Computed values

fluorinated monoclinic ZrO2(-111), with 18.0 F per nm², ligand transfer F* + HI → I* + HF, which hands I to a top Zr atom (originally bonded to 5 F and 3 O), 1.33 nm² cell by r²SCAN+rVV10 (remark: the starting site has a lower form; the surface is metastable, as it has a lower form) => I-Zr distance at the transition state (a bond that the reaction forms) 3.17 Å, H-F distance at the transition state (a bond that the reaction forms) 0.94 Å, H-I distance at the transition state (a bond that the reaction breaks) 2.83 Å, F-Zr distance at the transition state (a bond that the reaction breaks) 2.32 Å, lower bound on the transition state's imaginary frequency 300 cm-1